First-principles data

According to HSE06, CoGeLaN(100) (space group No. 129) (5.7 Å slab) (remark: doubtful: it includes the strain energy of another functional's geometry) has a surface energy of 1.08 J/m2.
At the SOGGA level, Fe4Ni(0001) (space group No. 166) (10.0 Å slab) (remark: doubtful: it includes the strain energy of another functional's geometry) shows a surface energy of 2.69 J/m2.
According to LDA, BaMg(110) (space group No. 123) (12.2 Å slab) has a surface energy of 0.67 J/m2.
According to PBEsol, the (10-10) surface of IrRh2CoAl4 (space group R-3m) (3.6 Å film) has a surface energy of 2.60 J/m2.